Within transition-state theory on rev-vdW-DF2//r²SCAN+rVV10 (no better than guessing on published processes), the initial uptake of tricarbonyl(trimethylenemethane)ruthenium after the inhibitor (dimethylamino)trimethylsilane (100 Pa; a full layer wherever it stays) on TiN(111), with a full layer of O in the places of the next N, and H on one O in three versus amorphous SiO2 with 4.1 OH per nm² (precursor at 10 Pa) (remark: this method missed its lab check on sticking probabilities; first steps on ideal surfaces, not a film's selectivity; one patch of a glass that a learned potential made; the limits are for a further step that takes 1 s or no time; the reference surface relaxed to a lower form; the slab has a lower form; this approach missed its lab check on selectivity; uptake on SiO2 is rough; uptake on oxidised TiN is rough) is found to have a lower bound on log₁₀(r_TiN,ox/r_SiO$_2$) for oxidized TiN at 150 °C of 20.5, a lower bound on log₁₀(r_TiN,ox/r_SiO$_2$) for oxidized TiN at 250 °C of 16.4, an upper bound of the log10 uptake-rate ratio of oxidised TiN to SiO$_2$ at 150 °C of 25.7 and an upper bound of the log10 uptake-rate ratio of oxidised TiN to SiO$_2$ at 250 °C of 21.9.